First-principles data

Task: estimate the LDA result for the neutral Cu vacancy (next to 3 Ca and 6 In) in InCuCa (P31m, trigonal) (27 atoms per supercell).
Answer: D(E) averaged from about 0.4 eV below to about 0.4 eV above EF 0.566 states/eV per atom

Task: estimate the LAK result for Al substituting for Fe (site 6 of 6) in Fe11Co (P-6m2) (9.09% Al).
Answer: D(E) averaged from about 0.4 eV below to about 0.4 eV above EF 0.859 states/eV per atom, spin polarization near EF -70.05 %, M_tot per cell 29.7 μB and maximum local spin moment 2.964 μB

Q: What does r²SCAN give for SnPdLu (P31m, trigonal)?
A: The a-axis lattice constant is 7.465 Å and the cell length c is 3.883 Å.

Q: What does r2SCAN+D3(BJ) give for an ultrathin sheet of TiSTe (P2/m, monoclinic) (2 layers thick)?
A: The D(E) averaged from about 0.2 eV below to about 0.2 eV above EF is 0.257 states/eV per atom.

Q: What does GGA-PBEsol give for Zn5NiSc6 (Cmmm, orthorhombic)?
A: The D(E) averaged from about 0.4 eV below to about 0.4 eV above EF is 0.805 states/eV per atom, the modulus of rigidity (Hill average) is 45.24 GPa, the Young's modulus (Voigt–Reuss–Hill average) is 116.0 GPa, the Poisson's ratio (Hill) is 0.282, the isotropic aggregate VP is 5.360 km/s and the polycrystalline shear wave velocity is 2.954 km/s.

Task: estimate the vdW-DF result for Pt on the Ni site in ZnNiIrNb (I-4m2, tetragonal) (sublattice concentration 1/8) (remark: doubtful: it includes the strain energy of another functional's geometry).
Answer: ΔE_sub -0.57 eV

Task: estimate the vdW-DF result for the neutral S vacancy in Ni3SnS2Se2 (C2, monoclinic) (32 atoms per supercell).
Answer: D(E) averaged from about 0.4 eV below to about 0.4 eV above EF 0.837 states/eV per atom

Task: estimate the r²SCAN result for the neutral Si vacancy (next to 6 Hf and 3 Ti) in TiHfSi (P31m, trigonal) (27 atoms per supercell).
Answer: average outward breathing displacement of the defect's nearest neighbours 0.015 Å and largest host-atom relaxation distance 0.070 Å

Task: estimate the LDA result for Cu4Au2Pt (I4/mmm, tetragonal).
Answer: D(E) averaged from about 0.4 eV below to about 0.4 eV above EF 0.321 states/eV per atom

Task: estimate the r2SCAN+SOC result for Ti5B6 (Cmmm) (remark: doubtful: the average over energy may be far from the value at the Fermi level itself, and can even change the other way).
Answer: D(E) averaged from about 0.4 eV below to about 0.4 eV above EF 0.431 states/eV per atom

Q: What does GGA-PBEsol give for the neutral Al vacancy in AlMgCa (C2/m, monoclinic) (vs. pure elements, 36 atoms/cell)?
A: The formation energy E_f is 1.15 eV.

Task: estimate the HSE result for ordered Mg0.5Zn0.5S0.5Se0.5 (P6_3mc, hexagonal).
Answer: calculated energy gap 3.11 eV